We ran DFT (PBEsol) on CaHfPb2O6 in F-43m (remark: doubtful: two programs disagree under PBEsol) and found that its formation energy is -2.11 eV/atom.

When CrFe5Al2 in I4/mmm, tetragonal (-1.2% [001] uniaxial strain) is calculated with DFT-LDA, the theoretical band gap is 0.00 eV.

When Cr8Co in I4/mmm, tetragonal (-2.4% [100] uniaxial strain) is calculated with MEAM (force field), the energy relative to the unstrained cell is 5.064 meV/atom and the uniaxial stress, positive in tension is -5.828 GPa.

We ran SevenNet-0 (machine-learned potential) on Co3PtCu in R3m, rhombohedral and found that its bulk modulus is 201 GPa.

When MgP2 in Cmce, orthorhombic is calculated with r2SCAN meta-GGA, the lattice constant a is 7.435 Å, the lattice constant b is 8.321 Å, the lattice constant c is 10.86 Å, the density is 2.558 g/cm³ and the mean distance to the nearest neighbour is 2.350 Å.

When Mo3Pt3Co2 in Pmm2, orthorhombic is calculated with BLYP, the net magnetic moment is 0.35 μB/atom.

We ran r2SCAN meta-GGA on Pd3Te8 in R-3, rhombohedral and found that its lattice constant a is 9.497 Å, its lattice constant c is 10.81 Å, its density is 7.910 g/cm³, its mean distance to the nearest neighbour is 2.690 Å, its shortest distance from Te to its first shell of neighbours is 2.673 Å and its longest distance from Te to its first shell of neighbours is 3.197 Å.

We ran MVS on Sr3WO6 in C2/m, monoclinic (+2% biaxial strain in (010), no Poisson relaxation) and found that its mean electron effective mass is 1.01 m_e.

We ran DFT (PBEsol) on In3GaAs4 in Amm2, orthorhombic (under biaxial strain of +4.5% in the (001) plane) and found that its volume is 29.6 Å³/atom.

We ran r2SCAN meta-GGA on Nb4Ni3 in P6/mmm, hexagonal and found that its density is 8.896 g/cm³, its mean distance to the nearest neighbour is 2.548 Å, its lattice constant a is 4.890 Å, its lattice constant c is 4.938 Å and its mean distance from the Ni site to its 12 nearest neighbours is 2.679 Å.

We ran PET-MAD-S 1.6 (machine-learned potential) on Al5N2As2Sb in Cm, monoclinic and found that its volume is 17.3 Å³/atom.

We ran r2SCAN+SOC on MgHf2Pt4Zn in R-3m, rhombohedral (+1.2% [0001] uniaxial strain) and found that its density of states within about 0.2 eV of the Fermi level is 0.465 states/eV per atom, its energy relative to the unstrained cell is 1.182 meV/atom and its uniaxial stress, positive in tension is 1.684 GPa.

We ran DFT (PBEsol) on ScCuZnAl in F-43m (remark: without LO-TO splitting) and found that its highest zone-center phonon frequency is 270 cm-1.

When Mg2ZnO3 in P2_1/m, monoclinic is calculated with r2SCAN+rVV10, the density is 4.070 g/cm³, the mean distance to the nearest neighbour is 1.996 Å, the lattice constant a is 6.006 Å, the lattice constant b is 4.230 Å, the lattice constant c is 6.008 Å and the β of the conventional cell is 120.0 °.

We ran DFT (PBEsol) on Mn3As2O8 in P-1, triclinic (remark: not the ground state) and found that its net magnetic moment is 1.15 μB/atom.

When Y3LuS4Te2 in P1 (Cm order) is calculated with r2SCAN meta-GGA, the volume is 29.8 Å³/atom.